Computed values

| Formula | Symmetry | Functional | Theoretical Eg (direct) [eV] | Theoretical band gap in the presence of spin-orbit coupling [eV] | Theoretical Eg^dir (with SOC) [eV] |
|---|---|---|---|---|---|
| Cd3SnBr8 | R-3m | HSE06 | 3.77 | 2.65 | 3.72 |